{"compound": "GeSiO4", "space_group": "C2", "method": "GLLB-SC", "calculated minimum vertical band gap [eV]": 7.489}
{"compound": "Sb2Se3", "space_group": "Pnma", "method": "r2SCAN+D3(BJ)", "calculated minimum vertical band gap [eV]": 1.021, "lab value": "smallest direct gap 1.22 eV"}